- BaCaCu$_2$Zn$_2$ (P-3m1, No. 164): r²SCAN Ba 5p orbital occupancy per atom 6.0, occupied Ba 5p band center relative to the Fermi level -14.03 eV, Cu 3d orbital occupancy per atom 9.9, occupied Cu 3d band center relative to the Fermi level -2.94 eV, Zn 3d orbital occupancy per atom 10, occupied Zn 3d band center relative to the Fermi level -7.42 eV
- LiLaEuS3 (C2/m): r²SCAN shortest Li–S bond length 2.50 angstrom, shortest La–S bond length 2.83 angstrom, shortest Eu–S bond length 3.00 angstrom
- AgMnCrS$_4$ (Imma, No. 74): r²SCAN single-crystal elastic constant C44 33.4 GPa, single-crystal elastic constant C55 33.9 GPa, single-crystal elastic constant C66 19.7 GPa
- Sr5(PO4)3Br (P63/m): r²SCAN bulk modulus B$_0$ 72 GPa
- V$_2$Cr$_4$C$_3$P$_3$ (C2/c, No. 15): r²SCAN V 3d contribution to N(E$_F$) in states per eV per V atom 0.89, Cr 3d contribution to N(E$_F$) in states per eV per Cr atom 0.81, C 2p contribution to N(E$_F$) in states per eV per C atom 0.096, P 3p contribution to N(E$_F$) in states per eV per P atom 0.15
- Nd2Mn3Cu9P7 (P-6): r²SCAN Nd 5d orbital occupancy per atom 2.4, occupied Nd 5d band center relative to the Fermi level -3.98 eV, Mn 3d orbital occupancy per atom 5.6, occupied Mn 3d band center relative to the Fermi level -3.56 eV, Cu 3d orbital occupancy per atom 9.7, occupied Cu 3d band center relative to the Fermi level -3.89 eV
- C$_{32}$H$_{28}$Co$_3$N$_6$O$_{10}$ (P-1, No. 2): r2SCAN+rVV10 E$_{VBM}$ − E$_{VBM}$(opposite spin) 0.24 eV, CBM offset between the two spin channels 0.10 eV
- KCa$_2$PuBr$_8$ (P2/m, No. 10): r2SCAN+rVV10 electron DOS effective mass 13 m0, N$_c$ at 300 K 1.1e+21 cm^-3, separation between the lowest conduction band and the next one of the same spin 0.03 eV, energy separation to the opposite-spin conduction band minimum 1.67 eV, density-of-states mass m$_d$* for holes 19 m0, effective valence band density of states (300 K) 2.1e+21 cm^-3
- La2RhGa4Sn2 (I4/mmm): r²SCAN interband ε$_2$ at 0.5 eV 32, interband ε$_2$ at 0.75 eV 29, interband ε$_2$ at 1 eV 40, interband ε$_2$ at 1.25 eV 39, interband ε$_2$ at 1.5 eV 29, interband ε$_2$ at 2 eV 23
- Sc$_8$AsP$_3$Te$_4$ (R-3m, No. 166): r²SCAN density of electronic states at ε$_F$ 0.45 per eV per atom
- Ba$_5$V$_5$O$_{14}$ (C2/m, No. 12): r2SCAN+U single-crystal elastic constant C46 -9.5 GPa
- C$_{11}$H$_{14}$BrNO$_3$S (P-1, No. 2): r2SCAN+rVV10 formation energy -0.2 eV per atom
- RbLaSiSe$_4$ (P2$_1$, No. 4): r2SCAN+rVV10 m$_e$*[010] 0.73 m0, electron effective mass along [100] 1.2 m0, electron effective mass perpendicular to the ab plane 8.5 m0
- AgCdPuO$_5$ (C2/c, No. 15): r2SCAN+U Ag 4d orbital occupancy per atom 9.7, silver 4d band centre (filled states only, valence band top at zero) -2.03 eV, Cd 4d orbital occupancy per atom 9.9, cadmium 4d band centre (filled states only, valence band top at zero) -7.20 eV, Pu 6d orbital occupancy per atom 1.7, plutonium 6d band centre (filled states only, valence band top at zero) -4.28 eV
- Na$_4$TeO$_5$ (P-1, No. 2): r2SCAN shifted to the HSE06 gap direct absorption onset at α = 1 μm⁻¹ 4.44 eV, calculated absorption onset relative to the band gap 0.42 eV, direct absorption onset at α = 10 μm⁻¹ 5.14 eV, α$_{direct}$ at λ = 589 nm 0.00 per μm, ideal solar cell efficiency for a 0.5 μm thick absorber with direct absorption only 0.0 %
- LaMg$_5$Sb$_4$ (P-3m1, No. 164): r2SCAN+rVV10 calculated E$_g$ (with SOC) 0.00 eV
- Zr3NiS (Pnma): r²SCAN interband ε$_2$ at 0.5 eV 55, interband ε$_2$ at 0.75 eV 55, interband ε$_2$ at 1 eV 42, interband ε$_2$ at 1.25 eV 28, interband ε$_2$ at 1.5 eV 28, interband ε$_2$ at 2 eV 20
- Ca$_6$Pt$_2$In (Immm, No. 71): r²SCAN volume 29 A^3/atom
- Ta$_2$Mo$_9$ (C2/m, No. 12): r²SCAN ρλ figure of merit along the worst transport axis 10.1 ×10⁻¹⁶ Ω m²
- SrIrPdSn$_2$ (P4/nmm, No. 129): r²SCAN bare plasma frequency ω$_{pl}$ 4.15 eV, √⟨v_F²⟩ 5.43 ×10⁵ m/s, resistivity–mean free path product (ρλ) 16.7 ×10⁻¹⁶ Ω m², ħω_p,min 2.78 eV, maximum Drude plasma frequency 4.69 eV, ρ$_{0λ}$ along the best axis 13.3 ×10⁻¹⁶ Ω m²
- Ba$_3$Bi$_4$O (P2$_1$/c, No. 14): r2SCAN+rVV10 single-crystal elastic constant C46 -2.3 GPa
- Ni3Sn4 (C2/m): r²SCAN CIE 1976 lightness 79, redness (a*) 1, color parameter b* 4, chroma (C*$_{ab}$) 4
- ErMgSn (I4/mmm, No. 139): r²SCAN CIE 1976 lightness 74, redness (a*) -3, color parameter b* 2, chroma (C*$_{ab}$) 4
- Na2CeYO4 (P2/m): r2SCAN+U shifted to the HSE06 gap direct absorption onset at α = 1 μm⁻¹ 3.04 eV, calculated absorption onset relative to the band gap 0.11 eV, direct absorption onset at α = 10 μm⁻¹ 6.51 eV, α$_{direct}$ at λ = 589 nm 0.00 per μm, ideal solar cell efficiency for a 0.5 μm thick absorber with direct absorption only 4.1 %